Computed values

Calculations on gamma′-tetracobalt nitride (+2% uniaxial strain along [001]) with MS-PBEl yield a net moment of 1.28 μB per atom.

Calculations on ZnLaGeI (space group No. 166) with PET-OMat-S+D3(BJ) (machine-learned potential) yield a volume of 28.5 Å³ per atom.

With r²SCAN, we obtain for the Hf-Pd-Hg compound HfPdHg₂ (space group No. 123) (remark: doubtful) a mean Fermi velocity of 4.765 10⁵ m/s.

Calculations on CsHgScF6 (space group P312) with r²SCAN yield an energy of formation of -3.09 eV per atom.

Calculations on CF₃I (space group No. 64) (at 0.5 GPa) with HISS yield a calculated band gap of 5.07 eV.

Calculations on magnesium ruthenium hydride (Mg₂RuH₆) (space group No. 225) (at 12 GPa) with LDA yield a calculated band gap of 3.04 eV.

With r²SCAN, we obtain for Ca₃La₆BC₂Sn₃ (space group No. 12) a lattice constant a of 12.63 Å, a lattice constant b of 7.381 Å, a lattice constant c of 8.981 Å, a density of 5.334 g/cm³, a mean distance to the nearest neighbour of 2.777 Å and a β of the conventional cell of 90.88 °.

Calculations on cadmium aluminum bismuth oxide (Cd₂AlBiO₆) (space group No. 146) (on the lattice of Cd2GaBiO6) with LDA yield a calculated smallest direct gap of 0.234 eV.